DFT results

tetragonal KMnCl3 (P4/mbm) by DFT (r2SCAN) (remark: not the ground state) → V/N 24.8 A^3/atom
monoclinic SrCa3Au2O4Cl2 (Pm) by DFT (PBEsol) → mean clamped-ion dielectric constant 4.156, long-wavelength refractive index n_∞ averaged over polarisation directions 2.039
hexagonal YPt2Sn(10-10) surface (P6_3/mmc), 7.8 Å film by DFT (r2SCAN) → average nearest-neighbor distance ⟨d_NN⟩ 2.719 Å, extent of the slab's atomic coordinates along the surface normal 6.132 Å, minimum interatomic distance 2.636 Å
AgGaTe2 (P21/c), (010) surface, 8.2 Å film by DFT (LDA) → IP 5.34 eV
YAgZrS4 (Imma), neutral S vacancy (next to 1 Ag, 1 Y and 2 Zr), 28-atom cell, from the pure elements by DFT (r2SCAN) → defect formation enthalpy ΔH_f 3.64 eV
tetragonal Hf2Au3(100) surface (P4/nmm), 8.8 Å film by DFT (r2SCAN) → workfunction 3.99 eV
orthorhombic HfNiGe(010) surface (Pnma), 9.6 Å film by DFT (LDA) (remark: doubtful: it includes the strain energy of another functional's geometry) → surface energy γ 2.55 J/m²
SrMoGeO5 (C2/c), neutral H interstitial, 32-atom cell by DFT (PBEsol) → calculated E_gap (HOMO-LUMO) 0.076 eV
trigonal Mg3Cu2Zn2P4 (P-3m1) by DFT (PBEsol) → DOS within ~0.4 eV of E_F 0.075 states/eV per atom
Cs2MnCl6 (Fm-3m), (110) surface, 7.2 Å film by DFT (r2SCAN) → conduction band minimum below the vacuum level 5.44 eV
monoclinic In4As3PS8Se8 (C2) by DFT (r2SCAN) → V/N 27.9 A^3/atom
monoclinic ZnGePAs(010) surface (Cc), 3.9 Å film by hybrid DFT (HSE06) → calculated bandgap 1.81 eV
rhombohedral KZn4P3 (R-3m), S(P) defect (6-fold site), 1 in 12 by DFT (r2SCAN) → a 4.037 Å, lattice parameter c 34.16 Å, mean dopant-site bond length (CN = 6) 2.633 Å, volumetric strain based on volume per atom 0.869 %
orthorhombic La5Ru2Au (Fmmm), neutral Va(Ru) defect, 32-atom cell, from the pure elements by DFT (r2SCAN) → defect formation enthalpy ΔH_f 1.17 eV
trigonal InGa3Al2N6(10-10) surface (P31m), 9.6 Å film by MVS → IP 6.33 eV
monoclinic Be2HgZnS4(010) surface (Cm), 9.2 Å film by hybrid DFT (HSE06) → average nearest-neighbor distance ⟨d_NN⟩ 2.148 Å, extent of the slab's atomic coordinates along the surface normal 8.206 Å, minimum interatomic distance 2.027 Å